DFT results

reaction Ru(CH2CHCHCH2)(PhEt)(g) + 8 H2O(g) → Ru(s) + PhEt(g) + 4 CO2(g) + 11 H2(g), PhEt: ethylbenzene by RPBE//rev-vdW-DF2 (remark: this method missed its lab check, putting depositions too far uphill) -> electronic reaction energy 1.94 eV, reaction free energy with each gas at 1 bar (200 °C) -3.72 eV, reaction free energy with each gas at 1 bar (300 °C) -4.50 eV, reaction free energy with each gas at 1 bar (400 °C) -5.30 eV